Computed values

At the r²SCAN+D3(BJ) level, a (100) slab of tetragonal LaPt3Sb in I4mm, tetragonal (slab thickness = 8.3 Å) shows an E_vac − EF of 3.90 eV.
At the LDA level, a (0001) thin film of Ti6Al2O (slab thickness of about 9 Å, surface indexed in the ordered cell) shows an E_vac − EF of 4.68 eV.
At the v2-sregTM level, a (110) slab of tetragonal Hf5CoZn4 in P4/mmm, tetragonal (slab thickness = 4.6 Å) shows an E_vac − EF of 4.20 eV.
According to HSE06, a (110) slab of full-Heusler MnCu2In (slab thickness = 8.6 Å) has an E_vac − EF of 4.31 eV.
According to PBEsol, a (110) thin film of CaYPt2 (slab thickness of about 10 Å, indexed in the ordered cell, Ca atoms nearest the surface replaced with Cd) has an E_vac − EF of 3.77 eV.
At the r²SCAN+SOC level, a (11-20) slab of hexagonal ZrAuGa in P63mc, hexagonal (slab thickness = 4.4 Å) shows an E_vac − EF of 4.52 eV.
At the SG4 level, a (10-11) slab of rhombohedral AgCu8 in R-3, rhombohedral (slab thickness = 11.3 Å) shows an E_vac − EF of 4.23 eV.
At the r²SCAN+SOC level, a (110) slab of cubic ZrAu2Al in Fm-3m, cubic (slab thickness = 9.3 Å) shows an E_vac − EF of 4.57 eV.
At the r2SCAN level, the (110) surface of AuBi in Fm-3m (14.4 Å film) shows an E_vac − EF of 4.46 eV.
According to SG4, a (110) slab of tetragonal AgCu4Zn5 in P4/mmm, tetragonal (slab thickness = 8.1 Å) has an E_vac − EF of 4.44 eV.
According to HSE06, a (10-10) slab of hexagonal Sc2InN in P63/mmc, hexagonal (slab thickness = 14.0 Å) has an E_vac − EF of 3.39 eV.
According to LDA, a (110) slab of tetragonal Sc4AsSe4 in I4/m, tetragonal (slab thickness = 12.0 Å) has an E_vac − EF of 4.14 eV.
At the PBEsol level, a (10-10) slab of hexagonal Pd2AuZn6 in P-62m, hexagonal (slab thickness = 19.1 Å) shows an E_vac − EF of 4.69 eV.
At the PBEsol level, a (100) slab of orthorhombic InAu2Sb in Pmmn, orthorhombic (slab thickness = 4.4 Å) shows an E_vac − EF of 4.32 eV.
At the HSE06 level, a (11-20) slab of hexagonal PtPd3 in P-6m2, hexagonal (slab thickness = 4.1 Å) shows an E_vac − EF of 4.58 eV.
According to r2SCAN, a (110) film of TiTaMoIr (about 9 Å thick, with Co for the outermost Ir) has an E_vac − EF of 4.52 eV.
According to PBEsol, the (10-11) surface of La2Pd6In in P-3m1 (11.6 Å film) has an E_vac − EF of 2.91 eV.
At the PBEsol level, a (110) film of ZrTe (about 10 Å thick, with Se for the outermost Te) shows an E_vac − EF of 3.72 eV.
At the PBEsol level, a (10-10) thin film of ZrAuIn (slab thickness of about 12 Å, surface indexed in the ordered cell) shows an E_vac − EF of 4.04 eV.
At the HSE06 level, a (101) film of NbRh (about 11 Å thick, with Ta for the outermost Nb) shows an E_vac − EF of 4.54 eV.
At the HSE06 level, a (100) slab of tetragonal In4SbSe3 in I4/mmm, tetragonal (slab thickness = 5.9 Å) (remark: doubtful) shows an E_vac − EF of 4.39 eV.
According to HSE06, a (100) slab of orthorhombic RhPd5 in Cmmm, orthorhombic (slab thickness = 7.7 Å) has an E_vac − EF of 5.14 eV.
At the LDA level, a (100) slab of tetragonal YTaGe in P4/nmm, tetragonal (slab thickness = 8.0 Å) shows an E_vac − EF of 3.91 eV.
At the optPBE-vdW level, a (100) slab of monoclinic OsBiSe in P21/c, monoclinic (slab thickness = 12.0 Å) (remark: doubtful) shows an E_vac − EF of 4.57 eV.